{"formula": "NaAgPo", "sg": "P4/nmm", "xc": "PBEsol+D3(BJ)-ATM+SOC", "elastic tensor component C44 [GPa]": 0.93, "Poisson's ratio from the Hill-averaged bulk and shear moduli": 0.415}
{"formula": "CsScSSe", "sg": "R3m", "xc": "PET-OMAD-S (machine-learned potential)", "elastic tensor component C44 [GPa]": 25.12, "Poisson's ratio from the Hill-averaged bulk and shear moduli": 0.255, "longitudinal wave speed cL in a polycrystal [km s⁻¹]": 4.211, "transverse wave speed cT in a polycrystalline solid [km s⁻¹]": 2.414, "Debye temperature from elastic wave velocities [K]": 268.1}
{"formula": "LiGa3As2Te2", "sg": "P-4m2", "xc": "PET-OMat-S (machine-learned potential)", "elastic tensor component C44 [GPa]": 17.32, "Poisson's ratio from the Hill-averaged bulk and shear moduli": 0.280, "longitudinal wave speed cL in a polycrystal [km s⁻¹]": 3.716, "transverse wave speed cT in a polycrystalline solid [km s⁻¹]": 2.055, "Debye temperature from elastic wave velocities [K]": 227.5}
{"formula": "Cu3VS3Te", "sg": "R3m", "xc": "PET-OMAD-S (machine-learned potential)", "elastic tensor component C44 [GPa]": 29.16, "Poisson's ratio from the Hill-averaged bulk and shear moduli": 0.253, "longitudinal wave speed cL in a polycrystal [km s⁻¹]": 4.132, "transverse wave speed cT in a polycrystalline solid [km s⁻¹]": 2.375, "Debye temperature from elastic wave velocities [K]": 289.2}
{"formula": "BaTiN2", "sg": "P4/nmm", "xc": "PET-OMAD-S (machine-learned potential)", "elastic tensor component C44 [GPa]": 43.35, "Poisson's ratio from the Hill-averaged bulk and shear moduli": 0.302, "longitudinal wave speed cL in a polycrystal [km s⁻¹]": 5.503, "transverse wave speed cT in a polycrystalline solid [km s⁻¹]": 2.932, "Debye temperature from elastic wave velocities [K]": 390.0}
{"formula": "YLiAu4", "sg": "R3m", "xc": "PET-MAD-S 1.6 (machine-learned potential)", "elastic tensor component C44 [GPa]": 24.68, "Poisson's ratio from the Hill-averaged bulk and shear moduli": 0.361, "longitudinal wave speed cL in a polycrystal [km s⁻¹]": 3.203, "transverse wave speed cT in a polycrystalline solid [km s⁻¹]": 1.494, "Debye temperature from elastic wave velocities [K]": 189.9}
{"formula": "ordered In0.25Ga0.75Sb", "sg": "P-4m2", "xc": "PET-MAD-S 1.6 (machine-learned potential)", "elastic tensor component C44 [GPa]": 33.86, "Poisson's ratio from the Hill-averaged bulk and shear moduli": 0.263, "estimated Vickers hardness (empirical correlation) [GPa]": 3.927, "longitudinal wave speed cL in a polycrystal [km s⁻¹]": 3.820, "transverse wave speed cT in a polycrystalline solid [km s⁻¹]": 2.167, "Debye temperature from elastic wave velocities [K]": 229.8}
{"formula": "Ir2CuNi", "sg": "I-4m2", "xc": "PET-OMat-S (machine-learned potential)", "elastic tensor component C44 [GPa]": 130.1, "Poisson's ratio from the Hill-averaged bulk and shear moduli": 0.322, "longitudinal wave speed cL in a polycrystal [km s⁻¹]": 4.783, "transverse wave speed cT in a polycrystalline solid [km s⁻¹]": 2.453, "Debye temperature from elastic wave velocities [K]": 348.1}
{"formula": "Ti3TaGa2N2", "sg": "P3m1", "xc": "MACE-MPA-0 (machine-learned potential)", "elastic tensor component C44 [GPa]": 107.2, "Poisson's ratio from the Hill-averaged bulk and shear moduli": 0.250, "longitudinal wave speed cL in a polycrystal [km s⁻¹]": 6.186, "transverse wave speed cT in a polycrystalline solid [km s⁻¹]": 3.571, "Debye temperature from elastic wave velocities [K]": 498.1}
{"formula": "ScSiSe3", "sg": "R-3", "xc": "PET-OMAD-S+D3(BJ) (machine-learned potential)", "elastic tensor component C44 [GPa]": 17.80, "Poisson's ratio from the Hill-averaged bulk and shear moduli": 0.239}
{"formula": "Ag2CdTiTe4", "sg": "I-42m", "xc": "PET-OMat-S (machine-learned potential)", "elastic tensor component C44 [GPa]": 11.88, "Poisson's ratio from the Hill-averaged bulk and shear moduli": 0.395, "longitudinal wave speed cL in a polycrystal [km s⁻¹]": 3.009, "transverse wave speed cT in a polycrystalline solid [km s⁻¹]": 1.252, "Debye temperature from elastic wave velocities [K]": 131.1}
{"formula": "KLaSe2", "sg": "P63/mmc", "xc": "SevenNet-0 (machine-learned potential)", "elastic tensor component C44 [GPa]": 14.26, "Poisson's ratio from the Hill-averaged bulk and shear moduli": 0.285, "longitudinal wave speed cL in a polycrystal [km s⁻¹]": 3.510, "transverse wave speed cT in a polycrystalline solid [km s⁻¹]": 1.923, "Debye temperature from elastic wave velocities [K]": 199.0}
{"formula": "CrRh2", "sg": "P6_3/mmc", "xc": "SevenNet-l3i5 (machine-learned potential)", "elastic tensor component C44 [GPa]": 69.72, "Poisson's ratio from the Hill-averaged bulk and shear moduli": 0.352, "longitudinal wave speed cL in a polycrystal [km s⁻¹]": 5.314, "transverse wave speed cT in a polycrystalline solid [km s⁻¹]": 2.537, "Debye temperature from elastic wave velocities [K]": 356.7}
{"formula": "Ba4SSe3", "sg": "P4/mmm", "xc": "PET-OMAD-S (machine-learned potential)", "elastic tensor component C44 [GPa]": 13.83, "Poisson's ratio from the Hill-averaged bulk and shear moduli": 0.273, "longitudinal wave speed cL in a polycrystal [km s⁻¹]": 3.711, "transverse wave speed cT in a polycrystalline solid [km s⁻¹]": 2.075, "Debye temperature from elastic wave velocities [K]": 211.3}
{"formula": "HfTiOS", "sg": "R3m", "xc": "MACE-MPA-0 (machine-learned potential)", "elastic tensor component C44 [GPa]": 71.83, "Poisson's ratio from the Hill-averaged bulk and shear moduli": 0.308, "longitudinal wave speed cL in a polycrystal [km s⁻¹]": 5.476, "transverse wave speed cT in a polycrystalline solid [km s⁻¹]": 2.884, "Debye temperature from elastic wave velocities [K]": 404.8}
{"formula": "Cs2SbOF5", "sg": "I4mm", "xc": "SevenNet-l3i5 (machine-learned potential)", "elastic tensor component C44 [GPa]": 5.44, "Poisson's ratio from the Hill-averaged bulk and shear moduli": 0.324, "longitudinal wave speed cL in a polycrystal [km s⁻¹]": 2.198, "transverse wave speed cT in a polycrystalline solid [km s⁻¹]": 1.122, "Debye temperature from elastic wave velocities [K]": 131.1}
{"formula": "RbIn2TlSe4", "sg": "P-6m2", "xc": "PET-MAD-S 1.6 (machine-learned potential)", "elastic tensor component C44 [GPa]": 20.89, "Poisson's ratio from the Hill-averaged bulk and shear moduli": 0.285, "longitudinal wave speed cL in a polycrystal [km s⁻¹]": 3.339, "transverse wave speed cT in a polycrystalline solid [km s⁻¹]": 1.832, "Debye temperature from elastic wave velocities [K]": 200.3}
{"formula": "In7P2As3Sb2", "sg": "R3m", "xc": "PET-OMAD-S+D3(BJ) (machine-learned potential)", "elastic tensor component C44 [GPa]": 19.53, "Poisson's ratio from the Hill-averaged bulk and shear moduli": 0.322, "estimated Vickers hardness (empirical correlation) [GPa]": 3.398, "longitudinal wave speed cL in a polycrystal [km s⁻¹]": 3.908, "transverse wave speed cT in a polycrystalline solid [km s⁻¹]": 2.002, "Debye temperature from elastic wave velocities [K]": 219.4}
{"formula": "ordered Ta0.5Nb0.5C", "sg": "I4_1/amd", "xc": "PET-OMat-S (machine-learned potential)", "elastic tensor component C44 [GPa]": 133.3, "Poisson's ratio from the Hill-averaged bulk and shear moduli": 0.264, "longitudinal wave speed cL in a polycrystal [km s⁻¹]": 6.956, "transverse wave speed cT in a polycrystalline solid [km s⁻¹]": 3.941, "Debye temperature from elastic wave velocities [K]": 580.9}
{"formula": "MgHfZn", "sg": "P4/nmm", "xc": "MACE-MPA-0 (machine-learned potential)", "remark": "doubtful: it relaxed to a cell whose proportions differ from the given one's by over 8%", "elastic tensor component C44 [GPa]": 51.87, "Poisson's ratio from the Hill-averaged bulk and shear moduli": 0.279, "longitudinal wave speed cL in a polycrystal [km s⁻¹]": 3.906, "transverse wave speed cT in a polycrystalline solid [km s⁻¹]": 2.164, "Debye temperature from elastic wave velocities [K]": 266.8}
{"formula": "SnSi5", "sg": "P3m1", "xc": "GFN1-xTB (tight binding)", "elastic tensor component C44 [GPa]": 30.71, "Poisson's ratio from the Hill-averaged bulk and shear moduli": 0.291, "estimated Vickers hardness (empirical correlation) [GPa]": 5.553, "longitudinal wave speed cL in a polycrystal [km s⁻¹]": 6.377, "transverse wave speed cT in a polycrystalline solid [km s⁻¹]": 3.465, "Debye temperature from elastic wave velocities [K]": 402.3}
{"formula": "Ba2Al4Si3As", "sg": "P-4m2", "xc": "PET-MAD-S 1.6 (machine-learned potential)", "elastic tensor component C44 [GPa]": 37.30, "Poisson's ratio from the Hill-averaged bulk and shear moduli": 0.339, "longitudinal wave speed cL in a polycrystal [km s⁻¹]": 4.673, "transverse wave speed cT in a polycrystalline solid [km s⁻¹]": 2.305, "Debye temperature from elastic wave velocities [K]": 274.6}
{"formula": "half-Heusler TaCoSn", "sg": "F-43m", "xc": "DFT-LDA", "elastic tensor component C44 [GPa]": 85.64, "Poisson's ratio from the Hill-averaged bulk and shear moduli": 0.284, "longitudinal wave speed cL in a polycrystal [km s⁻¹]": 5.200, "transverse wave speed cT in a polycrystalline solid [km s⁻¹]": 2.856, "Debye temperature from elastic wave velocities [K]": 371.8}
{"formula": "Zr4SiC2P", "sg": "P-6m2", "xc": "PET-OMAD-S (machine-learned potential)", "elastic tensor component C44 [GPa]": 136.2, "Poisson's ratio from the Hill-averaged bulk and shear moduli": 0.242, "longitudinal wave speed cL in a polycrystal [km s⁻¹]": 6.958, "transverse wave speed cT in a polycrystalline solid [km s⁻¹]": 4.060, "Debye temperature from elastic wave velocities [K]": 536.9}